Relaxed structures from a DFT study of AlH2I adsorbed on Al-terminated D023-ZrAl3(110)

They can include metastable forms and reference structures, such as a clean host or a free molecule. Learned potentials proposed many of the starting structures, and made any amorphous part.

A slab (Al67H2IZr18), relaxed in rev-vdW-DF2 with the first 48 atoms held:
88
Lattice="12.1265 0 0 -0.2084 12.1247 0 0 0 25" pbc="T T F"
Al 6.063 0 6
Al 0.993 1.01 6
Al 8.05 2.021 6
Al 2.979 3.031 6
Al 10.036 4.042 6
Al 4.966 5.052 6
Al -0.104 6.062 6
Al 6.952 7.073 6
Al 1.882 8.083 6
Al 8.938 9.094 6
Al 3.869 10.104 6
Al 10.925 11.114 6
Al 3.529 0.505 7.417
Zr 10.662 1.439 7.417
Zr 5.437 2.602 7.417
Al 0.444 3.537 7.417
Al 7.502 4.546 7.417
Zr 2.508 5.481 7.417
Zr 9.41 6.644 7.417
Al 4.416 7.579 7.417
Al 11.474 8.588 7.417
Zr 6.481 9.523 7.417
Zr 1.256 10.685 7.417
Al 8.389 11.62 7.417
Al 6.063 0 8.834
Al 0.993 1.01 8.834
Al 8.05 2.021 8.834
Al 2.979 3.031 8.834
Al 10.036 4.042 8.834
Al 4.966 5.052 8.834
Al -0.104 6.062 8.834
Al 6.952 7.073 8.834
Al 1.882 8.083 8.834
Al 8.938 9.094 8.834
Al 3.869 10.104 8.834
Al 10.925 11.114 8.834
Zr 3.451 0.581 10.25
Al 10.584 1.516 10.25
Al 5.515 2.525 10.25
Zr 0.522 3.46 10.25
Zr 7.423 4.623 10.25
Al 2.43 5.558 10.25
Al 9.488 6.567 10.25
Zr 4.495 7.502 10.25
Zr 11.396 8.665 10.25
Al 6.403 9.599 10.25
Al 1.334 10.608 10.25
Zr 8.467 11.543 10.25
Al 8.049 2.013 11.576
Al 10.033 4.038 11.599
Al -0.099 6.061 11.606
Al 1.883 8.083 11.582
Al 3.873 10.107 11.585
Al 5.852 12.119 11.584
Al 1.005 1.03 11.724
Al 2.959 3.021 11.725
Al 4.97 5.058 11.709
Al 6.933 7.059 11.709
Al 8.951 9.112 11.707
Al 10.915 11.103 11.714
Zr 10.649 1.438 13.048
Zr 5.435 2.584 13.043
Zr 9.421 6.632 13
Zr 1.273 10.691 13.043
Zr 2.504 5.499 13.06
Zr 6.498 9.504 13.073
Al 11.443 8.639 13.336
Al 3.46 0.574 13.428
Al 0.459 3.527 13.448
Al 7.443 4.592 13.369
Al 8.459 11.549 13.411
Al 4.501 7.502 13.461
Al 8.026 1.984 14.219
Al 1.91 8.111 14.227
Al 3.881 10.108 14.239
Al 5.851 12.107 14.237
Al 9.983 3.952 14.336
Al -0.056 6.141 14.37
Al 0.989 1.039 14.543
Al 2.953 3.029 14.544
Al 4.978 5.034 14.52
Al 8.967 9.084 14.524
Al 10.926 11.09 14.534
Al 6.998 7.067 14.621
Al 9.754 6.181 15.722
H 9.872 4.445 16.029
H 11.46 6.306 16.108
I 7.98 6.786 17.565

A slab (Al67H2IZr18), relaxed in rev-vdW-DF2 with the first 48 atoms held:
88
Lattice="12.1265 0 0 -0.2084 12.1247 0 0 0 25" pbc="T T F"
Al 6.063 0 6
Al 0.993 1.01 6
Al 8.05 2.021 6
Al 2.979 3.031 6
Al 10.036 4.042 6
Al 4.966 5.052 6
Al -0.104 6.062 6
Al 6.952 7.073 6
Al 1.882 8.083 6
Al 8.938 9.094 6
Al 3.869 10.104 6
Al 10.925 11.114 6
Al 3.529 0.505 7.417
Zr 10.662 1.439 7.417
Zr 5.437 2.602 7.417
Al 0.444 3.537 7.417
Al 7.502 4.546 7.417
Zr 2.508 5.481 7.417
Zr 9.41 6.644 7.417
Al 4.416 7.579 7.417
Al 11.474 8.588 7.417
Zr 6.481 9.523 7.417
Zr 1.256 10.685 7.417
Al 8.389 11.62 7.417
Al 6.063 0 8.834
Al 0.993 1.01 8.834
Al 8.05 2.021 8.834
Al 2.979 3.031 8.834
Al 10.036 4.042 8.834
Al 4.966 5.052 8.834
Al -0.104 6.062 8.834
Al 6.952 7.073 8.834
Al 1.882 8.083 8.834
Al 8.938 9.094 8.834
Al 3.869 10.104 8.834
Al 10.925 11.114 8.834
Zr 3.451 0.581 10.25
Al 10.584 1.516 10.25
Al 5.515 2.525 10.25
Zr 0.522 3.46 10.25
Zr 7.423 4.623 10.25
Al 2.43 5.558 10.25
Al 9.488 6.567 10.25
Zr 4.495 7.502 10.25
Zr 11.396 8.665 10.25
Al 6.403 9.599 10.25
Al 1.334 10.608 10.25
Zr 8.467 11.543 10.25
Al 8.05 2.021 11.588
Al 10.038 4.042 11.573
Al -0.104 6.06 11.573
Al 1.882 8.083 11.588
Al 3.873 10.107 11.588
Al 5.852 12.121 11.588
Al 1.009 1.031 11.726
Al 2.959 3.015 11.726
Al 4.962 5.052 11.701
Al 6.936 7.061 11.713
Al 8.95 9.11 11.713
Al 10.925 11.118 11.701
Zr 5.44 2.58 13.043
Zr 9.412 6.642 13.026
Zr 1.278 10.683 13.043
Zr 10.65 1.463 13.05
Zr 2.485 5.492 13.05
Zr 6.492 9.512 13.079
Al 3.465 0.567 13.414
Al 0.486 3.495 13.443
Al 7.408 4.627 13.376
Al 4.454 7.52 13.416
Al 11.392 8.68 13.376
Al 8.448 11.584 13.416
Al 8.041 2.036 14.242
Al 10.005 4.055 14.235
Al 12.009 6.093 14.235
Al 1.867 8.091 14.242
Al 3.879 10.104 14.245
Al 5.854 12.115 14.245
Al 1.005 1.029 14.544
Al 2.962 3.019 14.544
Al 4.944 5.035 14.495
Al 10.942 11.137 14.495
Al 6.885 7.081 14.635
Al 8.93 9.161 14.634
Al 9.222 6.829 15.836
H 7.493 6.82 16.279
H 9.201 8.559 16.279
I 10.547 5.535 17.61

A slab (Al67H2IZr18), relaxed in rev-vdW-DF2 with the first 48 atoms held:
88
Lattice="12.1265 0 0 -0.2084 12.1247 0 0 0 25" pbc="T T F"
Al 6.063 0 6
Al 0.993 1.01 6
Al 8.05 2.021 6
Al 2.979 3.031 6
Al 10.036 4.042 6
Al 4.966 5.052 6
Al -0.104 6.062 6
Al 6.952 7.073 6
Al 1.882 8.083 6
Al 8.938 9.094 6
Al 3.869 10.104 6
Al 10.925 11.114 6
Al 3.529 0.505 7.417
Zr 10.662 1.439 7.417
Zr 5.437 2.602 7.417
Al 0.444 3.537 7.417
Al 7.502 4.546 7.417
Zr 2.508 5.481 7.417
Zr 9.41 6.644 7.417
Al 4.416 7.579 7.417
Al 11.474 8.588 7.417
Zr 6.481 9.523 7.417
Zr 1.256 10.685 7.417
Al 8.389 11.62 7.417
Al 6.063 0 8.834
Al 0.993 1.01 8.834
Al 8.05 2.021 8.834
Al 2.979 3.031 8.834
Al 10.036 4.042 8.834
Al 4.966 5.052 8.834
Al -0.104 6.062 8.834
Al 6.952 7.073 8.834
Al 1.882 8.083 8.834
Al 8.938 9.094 8.834
Al 3.869 10.104 8.834
Al 10.925 11.114 8.834
Zr 3.451 0.581 10.25
Al 10.584 1.516 10.25
Al 5.515 2.525 10.25
Zr 0.522 3.46 10.25
Zr 7.423 4.623 10.25
Al 2.43 5.558 10.25
Al 9.488 6.567 10.25
Zr 4.495 7.502 10.25
Zr 11.396 8.665 10.25
Al 6.403 9.599 10.25
Al 1.334 10.608 10.25
Zr 8.467 11.543 10.25
Al 6.06 0 11.616
Al 8.055 2.021 11.572
Al 10.037 4.042 11.588
Al -0.097 6.067 11.588
Al 1.88 8.076 11.586
Al 3.871 10.099 11.574
Al 0.991 1.01 11.696
Al 2.962 3.017 11.716
Al 4.972 5.075 11.707
Al 6.943 7.069 11.714
Al 8.946 9.114 11.727
Al 10.903 11.098 11.724
Zr 5.463 2.606 12.989
Zr 9.43 6.645 13.043
Zr 1.256 10.663 13.039
Zr 10.649 1.45 13.058
Zr 2.521 5.464 13.092
Zr 6.46 9.538 13.063
Al 3.475 0.562 13.318
Al 7.449 4.631 13.35
Al 4.483 7.513 13.419
Al 11.406 8.652 13.421
Al 0.509 3.461 13.453
Al 8.417 11.589 13.467
Al 8.044 2.078 14.232
Al 10.028 4.055 14.242
Al -0.104 6.059 14.247
Al 1.876 8.064 14.239
Al 3.843 10.073 14.218
Al 5.796 12.096 14.382
Al 0.996 0.977 14.491
Al 4.991 5.047 14.52
Al 6.957 7.066 14.528
Al 8.94 9.11 14.547
Al 10.908 11.102 14.547
Al 3.009 3.011 14.676
Al 5.325 2.181 15.762
H 5.551 0.457 16.056
H 3.615 2.448 16.256
I 6.762 3.215 17.612

A slab (Al67H2IZr18), relaxed in rev-vdW-DF2 with the first 48 atoms held:
88
Lattice="12.1265 0 0 -0.2084 12.1247 0 0 0 25" pbc="T T F"
Al 6.063 0 6
Al 0.993 1.01 6
Al 8.05 2.021 6
Al 2.979 3.031 6
Al 10.036 4.042 6
Al 4.966 5.052 6
Al -0.104 6.062 6
Al 6.952 7.073 6
Al 1.882 8.083 6
Al 8.938 9.094 6
Al 3.869 10.104 6
Al 10.925 11.114 6
Al 3.529 0.505 7.417
Zr 10.662 1.439 7.417
Zr 5.437 2.602 7.417
Al 0.444 3.537 7.417
Al 7.502 4.546 7.417
Zr 2.508 5.481 7.417
Zr 9.41 6.644 7.417
Al 4.416 7.579 7.417
Al 11.474 8.588 7.417
Zr 6.481 9.523 7.417
Zr 1.256 10.685 7.417
Al 8.389 11.62 7.417
Al 6.063 0 8.834
Al 0.993 1.01 8.834
Al 8.05 2.021 8.834
Al 2.979 3.031 8.834
Al 10.036 4.042 8.834
Al 4.966 5.052 8.834
Al -0.104 6.062 8.834
Al 6.952 7.073 8.834
Al 1.882 8.083 8.834
Al 8.938 9.094 8.834
Al 3.869 10.104 8.834
Al 10.925 11.114 8.834
Zr 3.451 0.581 10.25
Al 10.584 1.516 10.25
Al 5.515 2.525 10.25
Zr 0.522 3.46 10.25
Zr 7.423 4.623 10.25
Al 2.43 5.558 10.25
Al 9.488 6.567 10.25
Zr 4.495 7.502 10.25
Zr 11.396 8.665 10.25
Al 6.403 9.599 10.25
Al 1.334 10.608 10.25
Zr 8.467 11.543 10.25
Al 6.059 -0.001 11.579
Al 8.046 2.02 11.605
Al 10.037 4.045 11.604
Al -0.103 6.067 11.578
Al 1.885 8.087 11.584
Al 3.864 10.101 11.584
Al 1.01 1.025 11.711
Al 2.97 3.021 11.715
Al 4.985 5.062 11.723
Al 6.942 7.054 11.723
Al 8.949 9.104 11.715
Al 10.911 11.097 11.711
Zr 10.648 1.453 13.008
Zr 2.512 5.496 13.045
Zr 6.466 9.518 13.045
Zr 5.435 2.586 13.053
Zr 9.425 6.646 13.051
Zr 1.241 10.7 13.069
Al 3.452 0.574 13.429
Al 0.496 3.501 13.36
Al 7.491 4.556 13.436
Al 4.489 7.508 13.432
Al 11.404 8.663 13.425
Al 8.425 11.569 13.356
Al -0.078 6.098 14.222
Al 1.888 8.096 14.237
Al 3.856 10.098 14.238
Al 5.82 12.098 14.223
Al 7.975 1.954 14.359
Al 10.098 4.122 14.354
Al 2.957 3.033 14.537
Al 4.996 5.048 14.543
Al 6.958 7.042 14.543
Al 8.937 9.117 14.537
Al 0.968 1.024 14.562
Al 10.909 11.137 14.553
Al 10.244 1.865 15.751
H 10.2 3.614 16.046
H 8.497 1.853 16.055
I 11.383 0.858 17.819

A slab (Al67H2IZr18), relaxed in rev-vdW-DF2 with the first 48 atoms held:
88
Lattice="12.1265 0 0 -0.2084 12.1247 0 0 0 25" pbc="T T F"
Al 6.063 0 6
Al 0.993 1.01 6
Al 8.05 2.021 6
Al 2.979 3.031 6
Al 10.036 4.042 6
Al 4.966 5.052 6
Al -0.104 6.062 6
Al 6.952 7.073 6
Al 1.882 8.083 6
Al 8.938 9.094 6
Al 3.869 10.104 6
Al 10.925 11.114 6
Al 3.529 0.505 7.417
Zr 10.662 1.439 7.417
Zr 5.437 2.602 7.417
Al 0.444 3.537 7.417
Al 7.502 4.546 7.417
Zr 2.508 5.481 7.417
Zr 9.41 6.644 7.417
Al 4.416 7.579 7.417
Al 11.474 8.588 7.417
Zr 6.481 9.523 7.417
Zr 1.256 10.685 7.417
Al 8.389 11.62 7.417
Al 6.063 0 8.834
Al 0.993 1.01 8.834
Al 8.05 2.021 8.834
Al 2.979 3.031 8.834
Al 10.036 4.042 8.834
Al 4.966 5.052 8.834
Al -0.104 6.062 8.834
Al 6.952 7.073 8.834
Al 1.882 8.083 8.834
Al 8.938 9.094 8.834
Al 3.869 10.104 8.834
Al 10.925 11.114 8.834
Zr 3.451 0.581 10.25
Al 10.584 1.516 10.25
Al 5.515 2.525 10.25
Zr 0.522 3.46 10.25
Zr 7.423 4.623 10.25
Al 2.43 5.558 10.25
Al 9.488 6.567 10.25
Zr 4.495 7.502 10.25
Zr 11.396 8.665 10.25
Al 6.403 9.599 10.25
Al 1.334 10.608 10.25
Zr 8.467 11.543 10.25
Al 6.063 0 11.588
Al 8.054 2.024 11.588
Al 10.033 4.037 11.587
Al -0.103 6.062 11.588
Al 1.885 8.083 11.578
Al 3.868 10.102 11.567
Al 1.005 1.028 11.714
Al 2.979 3.034 11.702
Al 4.981 5.072 11.726
Al 6.932 7.056 11.725
Al 8.935 9.093 11.698
Al 10.909 11.103 11.711
Zr 5.459 2.6 13.042
Zr 9.413 6.622 13.042
Zr 6.457 9.533 13.048
Zr 1.258 10.683 13.025
Zr 10.674 1.43 13.079
Zr 2.496 5.503 13.053
Al 3.446 0.599 13.375
Al 0.505 3.498 13.422
Al 7.439 4.608 13.413
Al 4.457 7.537 13.442
Al 11.385 8.666 13.379
Al 8.423 11.563 13.409
Al 6.048 0.009 14.243
Al 8.06 2.022 14.246
Al 10.036 4.032 14.245
Al 12.014 6.076 14.242
Al 3.857 10.137 14.217
Al 1.855 8.096 14.257
Al 2.996 3.051 14.499
Al 4.979 5.071 14.545
Al 6.934 7.06 14.544
Al 8.916 9.076 14.489
Al 0.99 1.067 14.643
Al 10.846 11.125 14.623
Al 1.035 10.835 15.829
H 1.27 0.428 16.293
H 11.432 10.866 16.266
I 2.157 9.305 17.567
